Computed values

r2SCAN+rVV10//rev-vdW-DF2 gives the reaction cyclo[CCCH2CH2CCCH2CH]* → CCH2CH2CCCH2CHC* on Ru(0001) (remark: not checked against measurements) a ΔE of reaction with adsorbates at infinite separation of -1.05 eV.
r2SCAN+rVV10//rev-vdW-DF2 gives the dissociation of adsorbed NH into adsorbed H and N on Mo(111) (remark: not checked against measurements) a ΔE of reaction with adsorbates at infinite separation of -0.41 eV.
r2SCAN+rVV10//rev-vdW-DF2 gives Si(CH3)2(OC(CF3)(CHC(CF3)(O)))* → Si(CH3)(OC(CF3)(CHC(CF3)(O)))* + CH3* on the Ir(111) surface (remark: not checked against measurements) a ΔE of reaction with adsorbates at infinite separation of -0.48 eV.
HSE06-D3(BJ)//r2SCAN+rVV10 with a CCSD(T) cluster correction gives the reaction O-Si(OEt)3* + H → O-Si(OEt)2(OCHMe)* + H2 (hydrogen abstraction by a radical; following O-H* + Si(OEt)4 → O-Si(OEt)3* + EtOH; the grafted Si is bonded to one O of the surface) on α-cristobalite SiO2(101) with 4.9 single silanols per nm² (1.63 nm² cell) (remark: not checked against measurements) a reaction energy after byproduct desorption, relative to the separated reactants of -0.19 eV, an energy of reaction with all products still adsorbed, relative to the isolated reactants of -0.24 eV and an energy of desorption of the volatile reaction product of 0.05 eV.
rev-vdW-DF2//r2SCAN+rVV10 gives the reaction SbH3(g) → SbH2* + H* (dissociative adsorption) at two neighbouring rebonded atoms at a step's foot (bare Si and bare Si) on clean Si(001)-2x1, rebonded SB-stepped (4.73 nm² cell) (remark: not checked against measurements; a structure isn't fully relaxed; its electronic state is in doubt; the steps were kept buckled, though a level form with spins is lower in some methods) a reaction energy ΔE, separated reactants → product of -2.52 eV.
r2SCAN+rVV10//rev-vdW-DF2 gives the reaction Cu(acac)* + H* → Cu* + Hacac* on Al-terminated θ-CuAl2(001) (Hacac: acetylacetone (enol), acac: acetylacetonate) (remark: this method puts whole depositions too far uphill; the surface itself rearranges) a ΔE of reaction with adsorbates at infinite separation of 0.52 eV.
r2SCAN on r2SCAN+rVV10 geometries gives the reaction Si-O + HF → Si-F + H-O of one molecule with one Si-O bond in amorphous Si40O70 (SiOₓ, x = 1.75) (at one 1.62 Å bond picked as typical, with the attacked Si bonded to 4 O, and the leaving O to 2 Si at an angle of 135° to the bond) (remark: the same calculation in r2SCAN+rVV10 missed its lab check on reaction energies; the glass is a bond-switching model; the attacked bond doesn't fully break) a Δ_rE relative to the infinitely separated molecule and glass, negative if exoergic of 0.80 eV.
r2SCAN+rVV10 predicts that the reaction [C2H3O2]* + Ru(PhEt)(Et-chd) → [C2H3O2]Ru(PhEt)* + Et-chd (Ru(PhEt)(Et-chd) = (1-ethyl-1,4-cyclohexadiene)(ethylbenzene)ruthenium) at a full inhibitor layer of acetic acid (bound by AcOH + NH2* → C2H3O2* + NH3; 4.3 per nm²) on amorphous Si3N4 with 4.3 NH2 and 4.3 NH per nm² (1.16 nm² cell) (remark: not checked against measurements; its edge-sharing tetrahedra may be unusually reactive; one patch of a glass that a learned potential made; the slab has a lower form) has a net reaction energy with reactants and products at infinite separation of 1.94 eV.
optB88-vdW//rev-vdW-DF2 predicts that the reaction MoO2(HBr)(NH)Br* → MoO2(NH)Br* + HBr* on Mo/N-terminated β-Mo2N(001) (remark: this method puts whole depositions too far uphill; the program warned about an electronic state) has a ΔE of reaction with adsorbates at infinite separation of -0.29 eV.
optB88-vdW//rev-vdW-DF2 gives the step in which adsorbed CHCHCO and adsorbed O react to give adsorbed CCHCO and adsorbed OH on Rh(111) (remark: not checked against measurements) a ΔE of reaction with adsorbates at infinite separation of 0.29 eV.
r2SCAN+rVV10//rev-vdW-DF2 gives the reaction Mo(N(CH3)2)2* → Mo(N(CH3)2)* + N(CH3)2* on Si-terminated tetragonal MoSi2(112) (remark: this method puts whole depositions too far uphill) a ΔE of reaction with adsorbates at infinite separation of 0.30 eV.
optB88-vdW//rev-vdW-DF2 predicts that the reaction Ti(N(CH3)2)Cl* → Ti(N(CH3)2)* + Cl* on Si-terminated C54-TiSi2(111) (remark: this method puts whole depositions too far uphill) has a ΔE of reaction with adsorbates at infinite separation of 0.70 eV.
rev-vdW-DF2 predicts that CH2C(O)NC* dissociation into CH2CO* and CN* on Ni(111) (remark: not checked against measurements) has a ΔE of reaction with adsorbates at infinite separation of -0.09 eV.